We ran HSE06 on r2SCAN geometries on an O atom (bonded to 1 In and 2 Ga; 2.78 Å from the defect) at an O vacancy holding one H (charge -1; as H on metal; the missing O was bonded to 2 In and 1 Ga; nearest metals Ga at 1.8 Å, In at 2.2 Å, In at 2.5 Å, Ga at 3.2 Å and In at 3.5 Å) in amorphous InGaZnO4 of low density (5.24 g/cm³) (remark: such values missed their lab check; a learned potential made the glass; metals trap two of the electrons, and in HSE06 such forms are almost never as stable as charge +1; includes a lasting rearrangement of the glass) and found that its oxygen-17 quadrupolar coupling C_Q is 5.02 MHz. We ran r2SCAN+rVV10 on Nb adatom on a free-standing 1T-HfSe2 monolayer containing a single top-layer Se vacancy (where it lands from above) (remark: this method missed its lab check) and found that its out-of-plane position relative to the sheet centre plane is 2.14 Å. When the reaction Ca* + 2 F* + Hhfac(g) → Ca vacancy + CaF(hfac)(g) + HF(g) at a top Ca atom (originally bonded to 7 F) on CaF2(111) surface (1.52 nm² cell) is calculated with ωB97M-V//r2SCAN+rVV10 (remark: r2SCAN+rVV10 missed its lab check on which materials etch), the total reaction energy per atom removed is 5.76 eV. We ran DD-PBE0 on HSE06 geometries on Si on Hf's site in HfO2 (Pca21) (charge +1, spin 1/2, about C1 symmetry) (remark: the electron may be partly the host's own) and found that its total spin population on the Hf atoms is -0.01 electrons, its total spin population on the O atoms is 1.02 electrons and its total spin population on the Si atoms is -0.01 electrons.